First-principles data

According to MS-PBEl, cubic HfSeTe(110) [F-43m, no. 216] (11.0 Å film) has an E_vac − E_CBM of 4.99 eV. According to DFT-r2SCAN, B substituting for Si in Cu2ZnSiSe4 [Pmn21] (1 in 4) has a substitution energy of 1.11 eV. According to vdW-DF, the P_N defect (site 3 of 8) in monoclinic ordered Ga0.25Al0.75BN2 [Cm, no. 8] (1 in 16) (remark: doubtful: it includes the strain energy of another functional's geometry) has a substitution energy of 7.07 eV. According to DFT-r2SCAN, a (110)-oriented film of BaZn (about 11 Å thick) has a calculated E_gap of 0.00 eV. According to AM05, orthorhombic CaNiIn2 [Cmcm, no. 63] has a density of electronic states g(E) within roughly 0.2 eV on either side of the Fermi level of 0.466 states/eV per atom. According to PET-MAD-S 1.6 (machine-learned potential), orthorhombic RhCu5(100) [Cmmm, no. 65] (3.7 Å film) has a surface formation energy of 1.93 J m⁻². According to HSEsol, rhombohedral Mo4Cr9 [R-3m, no. 166] has a calculated E_gap of 0.00 eV. At the DFT-r2SCAN level, tetragonal Y5Ir4Pd [P4/mmm, no. 123] shows a density of electronic states g(E) within roughly 0.4 eV on either side of the Fermi level of 0.454 states/eV per atom. At the DFT-HSE06 level, Zn substituting for Ga (site 4 of 4) in Ga4AlP4Sb [Cm] (1 in 12) shows a calculated largest energy gap near the Fermi level of 1.137 eV and a calculated HOMO-LUMO gap of 0.000 eV. At the DFT-r2SCAN level, K2YScTe8 [P422] shows a formation energy of -1.04 eV atom⁻¹. According to DFT-PBEsol, tetragonal Zr2Ti2CrN5 [I4/mmm, no. 139] has a lowest optical phonon frequency at Γ (imaginary shown as negative) of 107.2 cm^-1. According to DFT-r2SCAN, the neutral Cd_Te defect in hexagonal Cd3S2Te [P63mc, no. 186] (48-atom cell, from the pure elements) has a formation energy of 2.94 eV. According to DFT-r2SCAN, orthorhombic VPt2Pd6(100) [Fmmm, no. 69] (3.8 Å film) has a surface formation energy of 1.86 J m⁻². According to PBEsol+DMFT, the neutral V_O defect (next to 2 Cr) in orthorhombic WCr2BiO8 [Cmmm, no. 65] (24-atom cell) has a maximum PM-phase persistent d-shell moment of 2.897 Bohr magnetons and a max. instantaneous d moment of 3.059 Bohr magnetons. According to PET-OMat-S (machine-learned potential), tetragonal NdNi2Sb2 [P4/nmm, no. 129] has a V/N of 20.0 Å³ per atom. At the DFT-HSE06 level, Zn substituting for In in ScAg2In4 [P4/mmm] (1 in 16) (remark: doubtful: it includes the strain energy of another functional's geometry) shows a substitution energy of 0.24 eV. According to DFT-HSE06, orthorhombic Pt5NiCu6 [Immm, no. 71] has a density of electronic states g(E) within roughly 0.4 eV on either side of the Fermi level of 0.477 states/eV per atom. Experimentally, YNi2B2C (I4/mmm) has a = 3.52 Å (approximate). At the DFT-r2SCAN level, tetragonal YNi2B2C [I4/mmm, no. 139] shows a lattice constant a of 3.523 Å and a unit-cell parameter c of 10.38 Å. At the DFT-PBEsol level, a neutral Ar interstitial in Ag14InSn [P4/mmm] (32-atom cell) shows a density of electronic states g(E) within roughly 0.4 eV on either side of the Fermi level of 0.274 states/eV per atom. At the DFT-HSE06 level, trigonal ordered Sr0.5Ca0.5AgAs(11-20) [P-3m1, no. 164] (6.7 Å film) shows an E_vac − E_CBM of 3.77 eV. According to SCAN, monoclinic ordered BiSbSTe0.5Se1.5 [Cm, no. 8] (remark: doubtful: it includes the strain energy of another functional's geometry) has a formation energy referenced to the Cm phases of BiSbSTe2 and BiSbSSe2 of 18.76 meV/atom. According to DFT-r2SCAN, the (100) surface of Sc2MoSi2 [P4/mbm] (6.7 Å film) has a surface formation energy of 2.34 J m⁻². According to DFT-HSE06, the neutral V_N defect (site 2 of 7) in orthorhombic Y2Sc4InN7 [Imm2, no. 44] (28-atom cell, from the pure elements) (remark: doubtful: it includes the strain energy of another functional's geometry) has a formation energy of 2.56 eV. At the DFT-HSE06 level, monoclinic ZnSnSi2O7 [C2/c, no. 15] shows a lattice constant a of 6.482 Å, a lattice constant b of 8.383 Å and a unit-cell parameter c of 9.393 Å.